First-principles data

* the reaction TiCpCl3* → Ti(cyclo[CCHCHCHCH])Cl3* + H* on Al-terminated γ-TiAl(110) precovered with 17.5 Al per nm², 1.37 nm² cell: harmonic transition-state theory on rev-vdW-DF2 (remark: this method missed its lab check on clean surfaces' barriers; the barrier may be too low, as DFT didn't follow the whole path; the saddle is mainly another motion than the bond's breaking; may be too fast, as any rise to the separated fragments isn't counted) log10 of the reaction probability per collision from the gas (300 °C) -5.0
* RuCp2 adsorbed on fluorinated anatase TiO2(001), with 4.7 terminal F per nm², 0.78 intact molecules per nm²: rev-vdW-DF2//r²SCAN+rVV10 (remark: not checked against measurements; the real surface's reconstruction is left out) adsorption energy (negative if bound) -0.60 eV
* monoclinic HfO2 [P21/c], N on O's site next to Nb on Hf's site, charge -1, spin 1/2, on the O site with 4 Hf at a mean 2.20 Å, about C1 symmetry, nucleus: Nb with 6 O at 2.05 to 2.26 Å and 1 N at 2.12 Å, part of the defect and with the most spin: PBEsol on HSE06 geometries (remark: not checked against measurements) quadrupole coupling eQVzz/h of ⁹³Nb -109 MHz
* reaction HI* → H* + I* on Rh(111) precovered with 1.9 acac per nm², 1.57 nm² cell, acac: acetylacetonate: RPBE//rev-vdW-DF2 (remark: the saddle is mainly another motion than the bond's breaking; the reactant is unbound in this method, so this means little) activation barrier from the adsorbed reactant 0.07 eV
* InAs (111)B (clean, 2x2 reconstruction), reaction H2O(g) → OH* + H* (dissociative adsorption) at two atoms of one trimer (bare As and bare As), periodic surface cell, 1.92 nm²: r²SCAN+rVV10 O-As distance at the transition state (a bond that the reaction forms) 2.32 Å, H-As distance at the transition state (a bond that the reaction forms) 2.28 Å, O-H distance at the transition state (a bond that the reaction breaks) 1.00 Å, lower bound on the transition state's imaginary frequency 178 cm-1
* zinc-blende SiGe, defect pair of a F interstitial defect and an O interstitial defect, an ordered alloy, charge 0, spin 1/2, about Cs symmetry, nucleus: Si with 4 Ge at 2.39 to 2.43 Å and 1 F at 2.70 Å, 6.13 Å from the atom with the most spin, mean of 2 alike: hybrid DFT (HSE06) (remark: this charge is never the stable one; sensitive to the k-mesh; the isotropic part lacks core polarization) isotropic ²⁹Si hyperfine coupling a -8.73 MHz, axial ²⁹Si hyperfine coupling b (A∥ = a + 2b) -2.85 MHz
* amorphous gallium zinc oxide with an atomic Ga:Zn ratio of 1:1, hydroxyl's O at interstitial H (charge -1; with two electrons trapped on metals): HSE06 on r²SCAN geometries (remark: such values missed their lab check; a learned potential made the glass; some sites may ionize in a larger cell; most sites include a lasting rearrangement of the glass) size of the quadrupole coupling C_Q of ¹⁷O (mean over the 6 sites where it's bonded to 2 Zn) 6.09 MHz, size of the quadrupole coupling C_Q of ¹⁷O (mean over the 6 sites where it's bonded to 3 Zn) 4.23 MHz
* gaseous MnEt(CO)5, name: pentacarbonyl(ethyl)manganese: ωB97M-V//ωB97X-D3(BJ) (remark: not checked against measurements) adiabatic electron affinity 0.39 eV
* Ge [Fd$\bar{3}$m], Si substituting for Ge at the Lomer dislocation, Burgers vector 1/2⟨110⟩, line along ⟨110⟩, glide plane (001), core structure: 5/7 ring, one defect per 16.1 Å of line: HSE06 on r²SCAN geometries (remark: the same calculation in r2SCAN missed its lab check in Si; an electronic state is unsure; the crystal between the cell's cores is strongly sheared) binding energy to the dislocation (positive if they attract, Fermi level 0.05 eV above the valence band) 0.17 eV, binding energy to the dislocation (positive if they attract, Fermi level 0.14 eV above the valence band) 0.17 eV
* tungsten at a coherent Σ3 (111)[1$\bar{1}$0] twin boundary in face-centered cubic iridium, substitutional (Ir replaced), solute loading 1.3 atoms per nm²: PBEsol + Landauer transport (remark: the same calculation in r2SCAN missed its lab check on pure metals' clean boundaries; may not be converged) specific resistance added to the clean boundary's 0.0687 fΩ m², specific resistance 0.165 fΩ m², mean electron reflection probability 24.0 %, Landauer conductance per area 1.455 ×10¹⁵ S/m²
* amorphous Al2O3 on amorphous InGaZn4O7, Ga atom (bonded to 3 O at 1.87 to 1.91 Å and 1 N at 1.90 Å; bonded to the added N; 2.6 Å into the amorphous InGaZn4O7 from the interface) at an O vacancy with added N (charge -1; 0.9 Å into the amorphous InGaZn4O7 from the interface) in a stack: r²SCAN ΔSCF on HSE06 geometries (remark: atoms' shifts narrowly missed their lab check; one small model of the interface) core-level Ga 2p binding-energy shift (relative to the same atom without the defect) -0.86 eV
* monoclinic Ga$_2$O$_3$, defect pair of substitutional F on the O site and substitutional Ti on the Ga site, charge +1, spin 1/2, on the O site with 3 Ga at a mean 1.91 Å and the Ga site with 6 O at a mean 2.00 Å, about C1 symmetry, nucleus: Ga with 6 O at 1.93 to 2.09 Å, 3.03 Å from the atom with the most spin: hybrid DFT (HSE06) (remark: the isotropic part lacks core polarization) isotropic ⁶⁹Ga hyperfine coupling a 131 MHz, axial ⁶⁹Ga hyperfine coupling b (A∥ = a + 2b) 1.57 MHz
* polar o-phase HfO$_2$ (Pca21, No. 29) with S at an anion-site fraction of 6.25%, zero stress, Hf$_{32}$O$_{60}$S$_4$ supercell, single domain, axis 1 ∥ long axis, axis 3 ∥ P (fluorite reference): DFT-LDA (remark: not checked against measurements) piezoelectric constant d33 -5.1 pm/V, piezoelectric constant d31 1.9 pm/V, piezoelectric constant d32 -4.4 pm/V, piezoelectric constant d15 -2.3 pm/V, piezoelectric constant d24 10.3 pm/V, piezoelectric constant d33,f of a clamped film (along c) -6.15 pm/V
* Pca2₁ HfO$_2$ with 6.25% Ti on the cation sites, ε = +2% (biaxial), (001) film, Hf$_{30}$Ti$_2$O$_{64}$ SQS supercell, uniform P reversal, spacer and polar layers trading places: r²SCAN+rVV10 (remark: this method missed its lab check; the path passes a structure below both polar states; probably an upper bound; real films switch at far lower fields) intrinsic coercive field from the path's steepest slope (forward) 32.0 MV/cm, intrinsic coercive field from the path's steepest slope (backward) 25.8 MV/cm
* H_O in a-SnZnO (Sn:Zn = 1:1), site-averaged, E$_F$ at the CBM, relative to ½O$_2$ and ½H$_2$: HSE06 (relaxed in HSE06) (remark: a learned potential made the glass; not checked against measurements; some of its traps are shallow in r2SCAN, and may ionise in a larger cell) formation energy (charge -1) 3.99 eV
* In$_2$O$_3$ (amorphous), O atom (bonded to 4 In; 2.26 Å from the defect) at interstitial H (charge -1; as a hydroxyl; nearest metals In at 2.6 Å, In at 2.7 Å, In at 2.7 Å, In at 2.9 Å and In at 2.9 Å): DFT (r2SCAN) (remark: such values missed their lab check; a learned potential made the glass; metals trap two of the electrons, and in HSE06 such forms are almost never as stable as charge +1; includes a lasting rearrangement of the glass; the sign means little, as η is near 1) quadrupole coupling C_Q of ¹⁷O -1.82 MHz, field-gradient asymmetry η 0.90
* an extra Ni atom in amorphous GeO2, mean over cells' lowest sites: DFT (r2SCAN) (remark: not checked against measurements; a learned potential made the glass; charge or spin leaves the guest in some cells; inside a band) transition level above valence band (0/-1) 4.23 eV
* bare TiN(100) surface, reaction Ta(NMe2)5 → Ta(NMe2)4* + NMe2* (dissociative adsorption), periodic surface cell, 1.16 nm²: rev-vdW-DF2//r²SCAN+rVV10 (remark: not checked against measurements; the path was followed in a higher electronic state) reaction energy (from the separated reactants to the product) -1.16 eV
* Hf(CH3O)(MeCp)2N adsorbed on Hf/N-terminated HfN(100): rev-vdW-DF2 (remark: this method missed its lab check) formation energy (against Hf(s), CH4(g), H2O(g), NH3(g) and H2(g)) 7.91 eV
* Ru(CH2CHCHCH2)(PhEt) adsorbed on Ru(10-15) precovered with 5.9 NH per nm², 1.69 nm² cell, PhEt: ethylbenzene: rev-vdW-DF2 (remark: the layer rearranges into a higher form than its reference, and a lower one may exist; the search may have missed a lower arrangement of the layer) net Bader charge on the adsorbate -0.64 e, work function change on adsorption -0.22 eV, highest harmonic wavenumber of the adsorbate 3090 cm-1
* aqueous Ga(OH)$_2$(H$_2$O)-AsH$_2$ + HF reaction (Ga–As cleavage, GaAs cluster model), microsolvated by 6 additional H2O, etchant at 1 M, associative route (new group binds the metal first), not the lowest identified: r²SCAN-D4/SMD//B3LYP-D4 (remark: this method missed its lab check; the metal has fewer neighbors than in many solids, so may react far more easily than its film; the metal may hold too few waters; ωB97M-V's barriers on metals are below measured ones) Gibbs energy barrier at 25 °C (largest rise from the reactants or any minimum reached first) 72.8 kJ/mol
* amorphous GeS2, reaction S-S + CH3OH → S-OCH3 + H-S of one molecule with one S-S bond, at one 2.06 Å bond picked for a low transition state, with the attacked S bonded to 1 S and 1 Ge, and the leaving S to 1 S and 1 Ge at an angle of 93° to the bond: r²SCAN on r²SCAN+rVV10 geometries (remark: barely checked against measurements; a learned potential made the glass; other bonds change too; probably about 0.2 eV too low, to judge by coupled cluster on molecules; the highest of 2 saddles; a higher saddle may lie on the way) transition-state energy (relative to the free gas and the empty glass) 2.49 eV, activation barrier (from the molecule's lowest state beside the bond) 2.35 eV
* α-Al$_2$O$_3$, defect pair of substitutional Hf on the Al site and substitutional Si on the Al site, charge -1, spin 1/2, about C3 symmetry, nucleus: Al with 6 O at 1.78 to 1.99 Å, 3.0 Å from the atom with the most spin, mean of 3 alike: r²SCAN on HSE06 geometries (remark: this charge is never the stable one; the isotropic part lacks core polarization) isotropic ²⁷Al hyperfine coupling a 9.99 MHz, axial ²⁷Al hyperfine coupling b (A∥ = a + 2b) 0.68 MHz
* gaseous Mn(OH)(Me-amd), name: (N,N'-dimethylacetamidinato)(hydroxo)manganese: G0W0@ωB97X-D3(BJ)//ωB97X-D3(BJ) (remark: not checked against measurements) binding energy of occupied level 1 (counted from the highest, with levels of like energy grouped) 7.9 eV, binding energy of occupied level 2 (counted from the highest, with levels of like energy grouped) 8.0 eV, binding energy of occupied level 3 (counted from the highest, with levels of like energy grouped) 8.6 eV, binding energy of occupied level 4 (counted from the highest, with levels of like energy grouped) 9.4 eV, binding energy of occupied level 5 (counted from the highest, with levels of like energy grouped) 9.5 eV, binding energy of occupied level 6 (counted from the highest, with levels of like energy grouped) 10.2 eV
* gaseous GeMeF2, name: difluoro(methyl)germanium: binary-encounter-Bethe (BEB) theory on G0W0 levels//ωB97X-D3(BJ) (remark: not checked against measurements) total electron-impact ionization cross section at 70 eV 8.07 Å², total electron-impact ionization cross section at 100 eV 8.21 Å², total electron-impact ionization cross section at 200 eV 6.96 Å², total electron-impact ionization cross section at 500 eV 4.32 Å², total electron-impact ionization cross section at 1000 eV 2.68 Å²
* a-In–Ga–Zn–O with cation ratio In:Ga:Zn = 2:1:2, O atom (neighbours In at 2.05 Å (which has 5 O), In at 2.07 Å (3 O), In at 2.19 Å (5 O); 2.92 Å from the defect) at an O vacancy with one H 3.3 Å away (charge 0; as H on metal; the missing O was bonded to 1 In, 1 Ga and 1 Zn; the metals nearest to the vacant site are In at 1.7 Å, Zn at 2.1 Å, In at 2.2 Å, Ga at 3.4 Å and In at 3.5 Å): DFT (r2SCAN) (remark: a learned potential made the glass; this form is never the stable one in HSE06) net s spin on the atom (in its PAW sphere) 0.004 electrons, net p spin on the atom (in its PAW sphere) 0.081 electrons
* reaction CoCp(CO)2(g) + 2 SiH4(g) → CoSi2(s) + CH3CCH(g) + C2H2(g) + 2 CO(g) + 7/2 H2(g): ωB97M(2) with measured sublimation enthalpies and rev-vdW-DF2's formation energy of the solid (remark: the same calculation in ωB97M-V missed its lab check) reaction enthalpy at 298 K 4.15 eV
* GaN, defect pair of substitutional B on the Ga site and a Li interstitial defect, charge +1, Cs symmetry, local vibrational mode: the highest of 9: DFT (r2SCAN) isotope shift of the harmonic wavenumber (⁶Li in place of ⁷Li at the defect's Li) 2.6 cm-1, isotope shift of the harmonic wavenumber (¹⁰B in place of ¹¹B at the defect's B) 27.2 cm-1, isotope shift of the harmonic wavenumber (¹⁵N in place of ¹⁴N at an N 1.58 Å from the defect's B) -3.9 cm-1
* ZrC [Fm-3m], Pd migration by the vacancy mechanism, on Zr's site, paired with a vacancy of Zr: PBEsol on r²SCAN geometries (remark: not checked against measurements; a lower path may be missing; activation energies built on it missed their lab check) migration barrier (in all three dimensions) 5.10 eV, top of the highest hop in which the guest moves (above the lowest guest-vacancy pair) 5.09 eV
* bixbyite Dy$_2$O$_3$, substitutional vanadium on the Dy site, at the 24d position, 6 × O at ⟨d⟩ = 2.28 Å: hybrid DFT (HSE06) (remark: this method missed its lab check on levels) emission width at 300 K (electron capture at charge +1) 0.79 eV
* N on O's site near the interface of SiO2 on the polar faces of GaN, 6.0 Å into the amorphous SiO2 from interface 2, the N face, (000-1), of GaN against SiO2, at a site bonded to 2 Si: hybrid DFT (HSE06) (remark: one site in one model; a metastable level; this method missed its lab check) transition level above valence band of GaN (+1/0) 0.44 eV, transition level below conduction band of GaN (+1/0) 2.77 eV, transition level above valence band of amorphous SiO2 (+1/0) 1.47 eV, transition level below conduction band of amorphous SiO2 (+1/0) 6.01 eV
* an O vacancy with added F near the interface of SiO2 on the polar faces of 4H-SiC, 0.7 Å into the amorphous SiO2 from interface 2, the C face, (000-1), of 4H-SiC against SiO2: hybrid DFT (HSE06) (remark: one site in one model; shallow levels aren't counted; its depth differs with its charge) stable charge with the Fermi level at the VBM of 4H-SiC 0.00 e, stable charge with the Fermi level at the CBM of 4H-SiC -1 e